Q: What does the study of adsorption in HSE06 (starting from r2SCAN's structures) give for the (103) facet of tetragonal Ni2Pt4Si3 (I4/mmm, tetragonal)?
A: The hybrid-DFT (HSE06) adsorption energy for *H is -0.06 eV, the hybrid-DFT (HSE06) adsorption energy for *S is -0.59 eV and the HSE06 adsorption energy of H relative to that of S is 0.53 eV.

Task: estimate the the study of adsorption in HSE06 (starting from r2SCAN's structures) result for the (101) facet of orthorhombic ordered Sr0.5Ca2.5CdO4 (Cmmm, orthorhombic).
Answer: hybrid-DFT (HSE06) adsorption energy for *H 0.35 eV